r2SCAN+rVV10//rev-vdW-DF2 predicts that CH3CH2I* dissociation into C2H5* + I* on the Ir(111) surface at an acac coverage of 3.1 nm⁻² (1.61 nm² cell, acac: acetylacetonate) (remark: the same calculation in rev-vdW-DF2 missed its lab check on clean surfaces' barriers; the layer has a lower arrangement that the search missed; the layer rearranges into a higher form than its reference, and a lower one may exist; the search may have missed a lower arrangement of the layer; further bonds break past the saddle) has an activation barrier from the adsorbed reactant of 0.61 eV and an energy of the transition state relative to the gas-phase reactant of 0.20 eV. rev-vdW-DF2 predicts that the reaction Rh(MeCp)(chd)* → Rh(MeCp)* + chd* on Rh(111) precovered with 7.6 O per nm² (1.57 nm² cell, chd: 1,3-cyclohexadiene) (remark: this method missed its lab check on clean surfaces' barriers; includes a transfer of charge that depends on the cell, and is probably overstated; the layer has a lower arrangement that the search missed; the search may have missed a lower arrangement of the layer; DFT didn't follow the whole path) has an activation barrier from the adsorbed reactant of 0.73 eV.